{"compound": "Eckstrom–Adcock carbide (Fe7C3)", "space_group": "P63mc", "method": "r2SCAN", "D(EF) [per eV per atom]": 0.46}
{"compound": "YNbRu2 intermetallic", "space_group": "Fm-3m", "method": "r2SCAN", "D(EF) [per eV per atom]": 0.17}
{"compound": "Hg2TaV2S6", "space_group": "P-1", "method": "r²SCAN+rVV10", "D(EF) [per eV per atom]": 0.33}
{"compound": "ZrPt8Al2 intermetallic", "space_group": "Immm", "method": "r2SCAN", "D(EF) [per eV per atom]": 0.52}
{"compound": "LaFeBN", "space_group": "P4/nmm", "method": "r2SCAN", "D(EF) [per eV per atom]": 0.29}
{"compound": "yttrium indium boride Y3InB", "space_group": "Pm-3m", "method": "r2SCAN", "D(EF) [per eV per atom]": 0.96}
{"compound": "BaSrPdIn", "space_group": "R3m", "method": "r²SCAN+rVV10", "D(EF) [per eV per atom]": 0.81}
{"compound": "terbium chromium carbide Tb2Cr2C3", "space_group": "C2/m", "method": "r2SCAN", "D(EF) [per eV per atom]": 0.43}
{"compound": "yttrium cobalt phosphide Y2Co12P7", "space_group": "P-6", "method": "r2SCAN", "D(EF) [per eV per atom]": 0.33}
{"compound": "La2MnCuAs2O2", "space_group": "P-4m2", "method": "r2SCAN", "D(EF) [per eV per atom]": 0.23}
{"compound": "zirconium aluminum nitride Zr4AlN2", "space_group": "Cmcm", "method": "r2SCAN", "D(EF) [per eV per atom]": 0.37}
{"compound": "Y2MgRu2", "space_group": "P4/mbm", "method": "r2SCAN", "D(EF) [per eV per atom]": 0.71}
{"compound": "LaY3Ru intermetallic", "space_group": "Cm", "method": "r2SCAN", "D(EF) [per eV per atom]": 0.83}
{"compound": "Sc6Rh2Ag intermetallic", "space_group": "Immm", "method": "r2SCAN", "D(EF) [per eV per atom]": 1.03}
{"compound": "bismuth gold oxide Bi4Au3O12", "space_group": "Im-3", "method": "r2SCAN", "D(EF) [per eV per atom]": 0.15}
{"compound": "Rb3Ce2MgSe6", "space_group": "C2/m", "method": "r²SCAN+rVV10", "D(EF) [per eV per atom]": 0.91}
{"compound": "HfZnGa6 intermetallic", "space_group": "P4/mmm", "method": "r2SCAN", "D(EF) [per eV per atom]": 0.36}
{"compound": "yttrium manganese boride Y3MnB7", "space_group": "Cmcm", "method": "r2SCAN", "D(EF) [per eV per atom]": 0.20}
{"compound": "AgZn4Ga intermetallic", "space_group": "C2/c", "method": "r2SCAN", "D(EF) [per eV per atom]": 0.25}
{"compound": "LaAu5In intermetallic", "space_group": "I-4m2", "method": "r2SCAN", "D(EF) [per eV per atom]": 0.44}
{"compound": "La2PdZn7 intermetallic", "space_group": "P-4m2", "method": "r2SCAN", "D(EF) [per eV per atom]": 0.62}
{"compound": "radium europium tantalum oxide Ra3EuTa2O9", "space_group": "P-3m1", "method": "r2SCAN", "D(EF) [per eV per atom]": 0.17}
{"compound": "Co5NiPt2 intermetallic", "space_group": "Pbam", "method": "r2SCAN", "D(EF) [per eV per atom]": 0.86}
{"compound": "Li2Sc2PdPtAl2", "space_group": "P-4m2", "method": "r2SCAN", "D(EF) [per eV per atom]": 0.73}
{"compound": "scandium copper germanide ScCu3Ge2", "space_group": "C2/m", "method": "r2SCAN", "D(EF) [per eV per atom]": 0.28}
{"compound": "platinum nickel silicide Pt2NiSi", "space_group": "Fmmm", "method": "r2SCAN", "D(EF) [per eV per atom]": 0.26}
{"compound": "La4RuCd intermetallic", "space_group": "F-43m", "method": "r2SCAN", "D(EF) [per eV per atom]": 0.98}
{"compound": "platinum digermanide (PtGe2)", "space_group": "P21/c", "method": "r2SCAN", "D(EF) [per eV per atom]": 0.40}
{"compound": "NbNiIrGa intermetallic", "space_group": "I-4m2", "method": "r2SCAN", "D(EF) [per eV per atom]": 0.13}
{"compound": "iron cobalt gallium germanide Fe4Co8Ga3Ge", "space_group": "R-3m", "method": "r2SCAN", "D(EF) [per eV per atom]": 0.26}
{"compound": "TiRh2Cu intermetallic", "space_group": "Pmmn", "method": "r2SCAN", "D(EF) [per eV per atom]": 0.78}
{"compound": "MgVCo2 intermetallic", "space_group": "P4/mmm", "method": "r2SCAN", "D(EF) [per eV per atom]": 0.39}